Q: What does CCSD(T)//ωB97X-D3(BJ) give for the gas-phase dissociative ionization e⁻ + InCl2(SMe) → InCl(SMe) + Cl⁺ + 2 e⁻ (remark: not checked against measurements)?
A: The thermodynamic threshold (T = 0 K) is 16.68 eV.

Q: What does PBE0-D3(BJ)//ωB97X-D3(BJ) give for the gas-phase dissociative electron attachment e⁻ + SnMe3(O2CH) → SnMe2(O2CH) + CH3⁻ (remark: not checked against measurements)?
A: The thermodynamic threshold (T = 0 K) is 2.96 eV.